Calculated properties

formula; space group; case; functional; remark; result
amorphous Al2O3 with 7.2 OH per nm²; -; "reaction O-H* + MoCl5 → O-MoCl4* + HCl at a full inhibitor layer of CF3C2H4SH (bound by CF3C2H4SH + OH* → C3H4SF3* + H2O; 2.7 per nm²), less one molecule per cell,, 1.11 nm² cell"; r2SCAN+rVV10; "an unconfirmed saddle; one patch of a glass that a learned potential made; the slab has a lower form"; "TS bond length of the reacting H–Cl pair 1.47 Å; TS bond length of the reacting Mo–O pair 1.92 Å; TS bond length of the reacting O–H pair 1.30 Å; TS bond length of the reacting Mo–Cl pair 3.78 Å"
gaseous Ni(CO)(PMe3); -; name: carbonyl(trimethylphosphine)nickel; binary-encounter-Bethe (BEB) theory on Hartree-Fock orbitals with an ωB97M-V threshold; "not checked against measurements; its ionization threshold is unsure; Hartree-Fock's electronic state may differ from DFT's"; "electron-impact total ionization cross section (TICS) at 8 eV 0.226 Å²; electron-impact total ionization cross section (TICS) at 10 eV 0.532 Å²; electron-impact total ionization cross section (TICS) at 12 eV 1.16 Å²; electron-impact total ionization cross section (TICS) at 15 eV 2.40 Å²; electron-impact total ionization cross section (TICS) at 20 eV 5.80 Å²; electron-impact total ionization cross section (TICS) at 30 eV 11.5 Å²"
Al_Ti defect 1.8 Å beneath the Si-terminated (111) surface of C54-TiSi2; -; crystal axes a, b, c in order of increasing length; BEEF-vdW on rescaled rev-vdW-DF2 geometries; "the same calculation in rev-vdW-DF2 missed its lab check on pure metals; the clean surface is partly reconstructed"; "formation energy of substitutional Al on the Ti site (referenced to the elemental solids) 2.52 eV; E_segr from a like site at 4.7 Å depth to this site (negative if exothermic) -0.41 eV"
an O vacancy near the interface of amorphous ZrO2 on amorphous Al2O3; -; 4.2 Å into the amorphous ZrO2 from interface 1, at a site bonded to 3 Zr; hybrid DFT (HSE06); one site in one model; "net spin magnetic moment in charge state -1 1 μB; shortest Zr–Zr internuclear distance across the vacancy with defect charge q = -1 3.56 Å; maximum Hirshfeld spin moment on a single atom (Zr), charge state -1 0.53 μB"
monoclinic InGaZnO4 (indium gallium zinc oxide); No. 10; vacancy–nitrogen complex (V_O–N_O), Ga and Zn ordered in rows, charge 0, spin 1/2, on the O site with 2 Ga and 2 Zn at a mean 1.99 Å and the O site with 2 Ga and 2 Zn at a mean 2.03 Å, about C1 symmetry, nucleus: N with 2 Ga at 1.86 to 1.92 Å and 2 Zn at 1.98 to 2.00 Å, part of the defect, 3.77 Å from the atom with the most spin; r2SCAN on HSE06 geometries; this charge is never the stable one; "CQ(¹⁴N) 1.07 MHz; integrated spin magnetization in the atom's Voronoi volume 0.061 electrons"
CH2CHC on Al-terminated Al3Ti(110); -; -; rev-vdW-DF2; this method missed its lab check; formation energy relative to CH4(g) and H2(g) 3.28 eV
monoclinic hafnium(IV) oxide; No. 14; vacancy–silicon complex (V_Hf–Si_Hf), charge -4, C1 symmetry, local vibrational mode: the 2nd highest of 3, mainly a stretch of O-Si; HSE06 at r2SCAN's lattice; its lab check passed, but had no case like this; vibrational frequency in the harmonic approximation 1041 cm⁻¹
amorphous InZnO_x (In/Zn = 1/3); -; "O atom (bonded to 4 Zn; 3.86 Å from the defect) at an O vacancy (charge +2; the missing O was bonded to 2 In and 2 Zn; nearest metals In at 1.6 Å, Zn at 2.8 Å, In at 2.8 Å, Zn at 3.2 Å and Zn at 3.2 Å)"; LAK on r2SCAN geometries; "such values missed their lab check; a learned potential made the glass; includes a lasting rearrangement of the glass"; C_Q (e²qQ/h) of ¹⁷O -1.37 MHz
antipolar orthorhombic (Pbca) Hf0.5Zr0.5O2 with Ce on 6.25% of the cation sites; -; clamped to the polar phase's (111) plane at +3% biaxial strain, in its own lowest orientation, one quasi-random Hf15Zr15Ce2O64 cell; r2SCAN+rVV10; -; "effective coordination number of O 3.4; average bond length lav of O 2.168 Å"
wurtzite AlN with Si on 8.33% of the cation sites and C on 8.33% of the anion sites; -; stress-free, one quasi-random Al44Si4C4N44 cell, single domain; hybrid DFT (HSE06); not checked against measurements; "piezoelectric modulus e33 1.56 C/m2; piezoelectric modulus e31 -0.60 C/m2; piezoelectric modulus e15 -0.30 C/m2; piezoelectric stress constant e31,f of a clamped thin film -1.04 C/m2"
reaction NbH3Cp2(g) + 2 Si2H6(g) → NbSi2(s) + 2 cyclo[CH(SiH3)CHCHCHCH](g) + 9/2 H2(g); -; -; optB88-vdW//rev-vdW-DF2; this method missed its lab check, putting depositions too far uphill; "electronic contribution to the reaction energy -0.72 eV; ΔG_rxn (200 °C, each gas at 1 bar) -2.79 eV; ΔG_rxn (300 °C, each gas at 1 bar) -3.19 eV; ΔG_rxn (400 °C, each gas at 1 bar) -3.59 eV"
Sn_Ga with added H near the a-Al2O3/a-InGa3Zn2O8 interface; -; 0.7 Å into the a-InGa3Zn2O8 from interface 1; TASK; "one site in one model; an unsure charge correction; the same calculation in HSE06 missed its lab check"; Et − Ev (+2/0), a-InGa3Zn2O8 1.68 eV
amorphous organosilicate dielectric (SiCOH) containing one -CH3 group per silicon atom (simulated as Si22C22O33H66); -; one CO molecule, transition-state structure in one cell's limiting constriction, whose centre lies 1.36 Å from the nearest atom of the undistorted network, shortest contact 2.55 Å from guest C to host H; r2SCAN+rVV10; "the glass is a bond-switching model; a lower path may be missing; the top is approximate, as no saddle converged"; "net charge of the molecule from Bader analysis -0.02 e; intramolecular bond distance 1.136 Å; maximum host-atom displacement 1.77 Å; distortion energy of the glass matrix 0.25 eV"
reaction Ru(CO)4(g) + 3 [AlH(CH3)2]2(g) → RuAl6(s) + 4 CO(g) + 3 H2(g) + 12 CH3(g); -; -; ωB97M(2) with measured sublimation enthalpies and rev-vdW-DF2's formation energy of the solid; the same calculation in ωB97M-V missed its lab check; reaction enthalpy at 298 K 21.75 eV
Si(111)-H surface (one H on each top Si atom) at an adsorbed HF coverage of 0.9 per nm²; -; reaction HF(g) → HF(surface, split or whole), cell area 1.15 nm²; RPBE//r2SCAN+rVV10; "r2SCAN+rVV10 missed its lab check on metals; a rebuilt layer, which a real surface needn't reach"; mean ΔE_rxn from zero up to this coverage -0.18 eV
4H-SiC(0001), with one OH on each top Si atom; -; Hf atom (bonded to 4 I, and to 3 O of the surface) of intact adsorbed HfI4, coverage 1.02 per nm²; PBEsol ΔSCF on r2SCAN+rVV10 geometries; "not checked against measurements; an idealized termination; less sure for a transition metal in a compound"; Hf 4f7/2 BE shift from Hf with 4 bonded I neighbors in HfI4 vapor -1.63 eV